Task: estimate the r²SCAN result for Zr2HfSc3 (Pmmn).
Answer: electric field gradient (EFG) V_zz at hafnium nuclei -8.06 ×10²¹ V/m², EFG asymmetry parameter η at the Hf site 0.57, absolute value of eQV_zz/h at the hafnium nucleus 657 MHz, highest zero-field quadrupole resonance frequency of the Hf nuclei 136 MHz, electric field gradient (EFG) V_zz at zirconium nuclei -3.73 ×10²¹ V/m² and EFG asymmetry parameter η at the Zr site 0.66

Q: What does r²SCAN give for AuScGe (Pnma)?
A: The electric field gradient (EFG) V_zz at scandium nuclei is -1.16 ×10²¹ V/m², the EFG asymmetry parameter η at the Sc site is 0.66, the absolute value of eQV_zz/h at the scandium nucleus is 6.18 MHz, the highest zero-field quadrupole resonance frequency of the Sc nuclei is 1.26 MHz, the electric field gradient (EFG) V_zz at germanium nuclei is 8.53 ×10²¹ V/m² and the EFG asymmetry parameter η at the Ge site is 0.39.

Q: What does r²SCAN give for Au2ScYSi2 (P3m1)?
A: The electric field gradient (EFG) V_zz at yttrium nuclei is -0.23 ×10²¹ V/m², the EFG asymmetry parameter η at the Y site is 0.00, the electric field gradient (EFG) V_zz at scandium nuclei is 0.15 ×10²¹ V/m², the EFG asymmetry parameter η at the Sc site is 0.00, the absolute value of eQV_zz/h at the scandium nucleus is 0.822 MHz and the highest zero-field quadrupole resonance frequency of the Sc nuclei is 0.176 MHz.

Q: What does r2SCAN+rVV10 give for CsCeSnSe4 (P21/m)?
A: The electric field gradient (EFG) V_zz at cesium nuclei is 4.44 ×10²¹ V/m², the EFG asymmetry parameter η at the Cs site is 0.18, the absolute value of eQV_zz/h at the cesium nucleus is 0.368 MHz, the highest zero-field quadrupole resonance frequency of the Cs nuclei is 0.079 MHz, the electric field gradient (EFG) V_zz at tin nuclei is -4.16 ×10²¹ V/m² and the EFG asymmetry parameter η at the Sn site is 0.88.

Q: What does r2SCAN+rVV10 give for C13H10ClNO3S (P-1)?
A: The electric field gradient (EFG) V_zz at nitrogen nuclei is -8.92 ×10²¹ V/m², the EFG asymmetry parameter η at the N site is 0.38, the absolute value of eQV_zz/h at the nitrogen nucleus is 4.41 MHz, the highest zero-field quadrupole resonance frequency of the N nuclei is 3.72 MHz, the electric field gradient (EFG) V_zz at sulfur nuclei is 6.10 ×10²¹ V/m² and the EFG asymmetry parameter η at the S site is 0.24.

Q: What does r²SCAN give for Sc2GeSe (R-3m)?
A: The electric field gradient (EFG) V_zz at scandium nuclei is 0.19 ×10²¹ V/m², the EFG asymmetry parameter η at the Sc site is 0.00, the absolute value of eQV_zz/h at the scandium nucleus is 1.01 MHz, the highest zero-field quadrupole resonance frequency of the Sc nuclei is 0.217 MHz, the electric field gradient (EFG) V_zz at germanium nuclei is -1.33 ×10²¹ V/m² and the EFG asymmetry parameter η at the Ge site is 0.00.

Task: estimate the r²SCAN result for Ni4Nb4Si7 (I4/mmm).
Answer: electric field gradient (EFG) V_zz at nickel nuclei -2.23 ×10²¹ V/m², EFG asymmetry parameter η at the Ni site 0.27, absolute value of eQV_zz/h at the nickel nucleus 8.72 MHz and highest zero-field quadrupole resonance frequency of the Ni nuclei 4.41 MHz

Q: What does r²SCAN give for AgIrMg4La2 (Amm2)?
A: The electric field gradient (EFG) V_zz at silver nuclei is 11.6 ×10²¹ V/m² and the EFG asymmetry parameter η at the Ag site is 0.62.

Task: estimate the r²SCAN result for BiAu4Pd3 (I4/mmm).
Answer: electric field gradient (EFG) V_zz at bismuth nuclei 33.1 ×10²¹ V/m², EFG asymmetry parameter η at the Bi site 0.00, absolute value of eQV_zz/h at the bismuth nucleus 337 MHz and highest zero-field quadrupole resonance frequency of the Bi nuclei 56.2 MHz

Q: What does r²SCAN give for Cr2MoV (P4/mmm)?
A: The electric field gradient (EFG) V_zz at vanadium nuclei is 0.03 ×10²¹ V/m², the electric field gradient (EFG) V_zz at molybdenum nuclei is -0.05 ×10²¹ V/m², the EFG asymmetry parameter η at the Mo site is 0.00, the absolute value of eQV_zz/h at the molybdenum nucleus is 0.028 MHz, the highest zero-field quadrupole resonance frequency of the Mo nuclei is 0.009 MHz and the electric field gradient (EFG) V_zz at chromium nuclei is -0.12 ×10²¹ V/m².

Task: estimate the r²SCAN result for AlGdCO (R-3m).
Answer: electric field gradient (EFG) V_zz at aluminum nuclei 0.21 ×10²¹ V/m², EFG asymmetry parameter η at the Al site 0.00, absolute value of eQV_zz/h at the aluminum nucleus 0.732 MHz, highest zero-field quadrupole resonance frequency of the Al nuclei 0.220 MHz, electric field gradient (EFG) V_zz at carbon nuclei -0.48 ×10²¹ V/m² and EFG asymmetry parameter η at the C site 0.00

Q: What does r2SCAN+rVV10 give for C10H8N2O4S (P-1)?
A: The electric field gradient (EFG) V_zz at sulfur nuclei is 5.31 ×10²¹ V/m², the EFG asymmetry parameter η at the S site is 0.51, the absolute value of eQV_zz/h at the sulfur nucleus is 8.92 MHz and the highest zero-field quadrupole resonance frequency of the S nuclei is 4.65 MHz.

Task: estimate the r²SCAN result for AlGa2Ti9 (P4/mmm).
Answer: electric field gradient (EFG) V_zz at gallium nuclei -0.22 ×10²¹ V/m², EFG asymmetry parameter η at the Ga site 0.00, absolute value of eQV_zz/h at the gallium nucleus 0.901 MHz, highest zero-field quadrupole resonance frequency of the Ga nuclei 0.451 MHz, electric field gradient (EFG) V_zz at aluminum nuclei -0.27 ×10²¹ V/m² and EFG asymmetry parameter η at the Al site 0.00

Task: estimate the r²SCAN result for BiGaAg2 (R-3m).
Answer: electric field gradient (EFG) V_zz at bismuth nuclei 36.9 ×10²¹ V/m², EFG asymmetry parameter η at the Bi site 0.00, absolute value of eQV_zz/h at the bismuth nucleus 376 MHz and highest zero-field quadrupole resonance frequency of the Bi nuclei 62.7 MHz

Q: What does r2SCAN+rVV10 give for Zn2Ca3Sb4 (C2/m)?
A: The electric field gradient (EFG) V_zz at zinc nuclei is 2.01 ×10²¹ V/m², the EFG asymmetry parameter η at the Zn site is 0.10, the absolute value of eQV_zz/h at the zinc nucleus is 5.93 MHz and the highest zero-field quadrupole resonance frequency of the Zn nuclei is 1.78 MHz.

Q: What does r²SCAN give for NpAsS (P21/m)?
A: The electric field gradient (EFG) V_zz at arsenic nuclei is -30.3 ×10²¹ V/m², the EFG asymmetry parameter η at the As site is 0.20, the absolute value of eQV_zz/h at the arsenic nucleus is 228 MHz, the highest zero-field quadrupole resonance frequency of the As nuclei is 115 MHz, the electric field gradient (EFG) V_zz at sulfur nuclei is -1.75 ×10²¹ V/m² and the EFG asymmetry parameter η at the S site is 0.08.

Q: What does r2SCAN+rVV10 give for C4H16N10O6S (P-1)?
A: The electric field gradient (EFG) V_zz at sulfur nuclei is 0.41 ×10²¹ V/m², the EFG asymmetry parameter η at the S site is 0.40, the absolute value of eQV_zz/h at the sulfur nucleus is 0.685 MHz and the highest zero-field quadrupole resonance frequency of the S nuclei is 0.352 MHz.

Task: estimate the r2SCAN+rVV10 result for Cu2KIBr2 (P21/m).
Answer: electric field gradient (EFG) V_zz at potassium nuclei 0.86 ×10²¹ V/m², EFG asymmetry parameter η at the K site 0.36, absolute value of eQV_zz/h at the potassium nucleus 1.25 MHz, highest zero-field quadrupole resonance frequency of the K nuclei 0.638 MHz, electric field gradient (EFG) V_zz at copper nuclei 1.93 ×10²¹ V/m² and EFG asymmetry parameter η at the Cu site 0.62

Task: estimate the r²SCAN result for Ni3Ca2Ge5 (Ibam).
Answer: electric field gradient (EFG) V_zz at calcium nuclei 0.65 ×10²¹ V/m², EFG asymmetry parameter η at the Ca site 0.65, absolute value of eQV_zz/h at the calcium nucleus 0.638 MHz and highest zero-field quadrupole resonance frequency of the Ca nuclei 0.131 MHz

Q: What does r²SCAN give for NbKRbF6 (P-31c)?
A: The electric field gradient (EFG) V_zz at fluorine nuclei is 4.62 ×10²¹ V/m² and the EFG asymmetry parameter η at the F site is 0.60.

Q: What does r2SCAN+rVV10 give for Ag2GeTe3 (Imm2)?
A: The electric field gradient (EFG) V_zz at silver nuclei is 1.77 ×10²¹ V/m², the EFG asymmetry parameter η at the Ag site is 0.51, the electric field gradient (EFG) V_zz at germanium nuclei is 6.07 ×10²¹ V/m², the EFG asymmetry parameter η at the Ge site is 0.97, the absolute value of eQV_zz/h at the germanium nucleus is 28.8 MHz and the highest zero-field quadrupole resonance frequency of the Ge nuclei is 4.40 MHz.

Task: estimate the r²SCAN result for WMo2 (P-1).
Answer: electric field gradient (EFG) V_zz at tungsten nuclei -2.59 ×10²¹ V/m² and EFG asymmetry parameter η at the W site 0.98

Q: What does r2SCAN+rVV10 give for C10H10Cl4N4Zn (C2/c)?
A: The electric field gradient (EFG) V_zz at zinc nuclei is -3.72 ×10²¹ V/m², the EFG asymmetry parameter η at the Zn site is 0.11, the absolute value of eQV_zz/h at the zinc nucleus is 11.0 MHz and the highest zero-field quadrupole resonance frequency of the Zn nuclei is 3.29 MHz.

Q: What does r²SCAN give for Al4Y2Sr6O15 (C2)?
A: The electric field gradient (EFG) V_zz at yttrium nuclei is -5.99 ×10²¹ V/m² and the EFG asymmetry parameter η at the Y site is 0.07.

Q: What does r²SCAN give for RuNiBaP2 (I-4m2)?
A: The electric field gradient (EFG) V_zz at barium nuclei is -9.67 ×10²¹ V/m², the EFG asymmetry parameter η at the Ba site is 0.00, the absolute value of eQV_zz/h at the barium nucleus is 55.2 MHz, the highest zero-field quadrupole resonance frequency of the Ba nuclei is 27.6 MHz, the electric field gradient (EFG) V_zz at nickel nuclei is -0.20 ×10²¹ V/m² and the EFG asymmetry parameter η at the Ni site is 0.00.

Task: estimate the r2SCAN+U result for PuLiCsCl5 (C2/c).
Answer: electric field gradient (EFG) V_zz at cesium nuclei 7.89 ×10²¹ V/m², EFG asymmetry parameter η at the Cs site 0.04, absolute value of eQV_zz/h at the cesium nucleus 0.655 MHz, highest zero-field quadrupole resonance frequency of the Cs nuclei 0.140 MHz, electric field gradient (EFG) V_zz at lithium nuclei -0.023 ×10²¹ V/m² and EFG asymmetry parameter η at the Li site 0.82

Q: What does r2SCAN+rVV10 give for C22H36CdN6O10S4 (P-1)?
A: The electric field gradient (EFG) V_zz at cadmium nuclei is 4.45 ×10²¹ V/m² and the EFG asymmetry parameter η at the Cd site is 0.09.

Q: What does r²SCAN give for CdRb2O2 (Pbcn)?
A: The electric field gradient (EFG) V_zz at rubidium nuclei is 8.49 ×10²¹ V/m², the EFG asymmetry parameter η at the Rb site is 0.49, the absolute value of eQV_zz/h at the rubidium nucleus is 27.4 MHz, the highest zero-field quadrupole resonance frequency of the Rb nuclei is 14.2 MHz, the electric field gradient (EFG) V_zz at cadmium nuclei is -12.8 ×10²¹ V/m² and the EFG asymmetry parameter η at the Cd site is 0.65.

Q: What does r²SCAN give for ZrRhBa2O6 (Fm-3m)?
A: The electric field gradient (EFG) V_zz at barium nuclei is 0.00 ×10²¹ V/m², the electric field gradient (EFG) V_zz at rhodium nuclei is 0.00 ×10²¹ V/m², the electric field gradient (EFG) V_zz at zirconium nuclei is 0.00 ×10²¹ V/m², the electric field gradient (EFG) V_zz at oxygen nuclei is 7.58 ×10²¹ V/m², the EFG asymmetry parameter η at the O site is 0.00 and the absolute value of eQV_zz/h at the oxygen nucleus is 4.69 MHz.

Q: What does r2SCAN+rVV10 give for Cu2LaSrSb2 (P-3m1)?
A: The electric field gradient (EFG) V_zz at strontium nuclei is -1.12 ×10²¹ V/m², the EFG asymmetry parameter η at the Sr site is 0.00, the absolute value of eQV_zz/h at the strontium nucleus is 8.23 MHz, the highest zero-field quadrupole resonance frequency of the Sr nuclei is 1.37 MHz, the electric field gradient (EFG) V_zz at lanthanum nuclei is 0.68 ×10²¹ V/m² and the EFG asymmetry parameter η at the La site is 0.00.

Task: estimate the r²SCAN result for Nb3Ti3Sb2 (R32).
Answer: electric field gradient (EFG) V_zz at titanium nuclei -1.91 ×10²¹ V/m², EFG asymmetry parameter η at the Ti site 0.16, absolute value of eQV_zz/h at the titanium nucleus 11.4 MHz, highest zero-field quadrupole resonance frequency of the Ti nuclei 2.44 MHz, electric field gradient (EFG) V_zz at niobium nuclei 5.37 ×10²¹ V/m² and EFG asymmetry parameter η at the Nb site 0.17

Q: What does r²SCAN give for NiPt6Cu2 (Fmmm)?
A: The electric field gradient (EFG) V_zz at nickel nuclei is 4.29 ×10²¹ V/m², the EFG asymmetry parameter η at the Ni site is 0.47, the absolute value of eQV_zz/h at the nickel nucleus is 16.8 MHz, the highest zero-field quadrupole resonance frequency of the Ni nuclei is 8.71 MHz, the electric field gradient (EFG) V_zz at copper nuclei is -0.66 ×10²¹ V/m² and the EFG asymmetry parameter η at the Cu site is 0.68.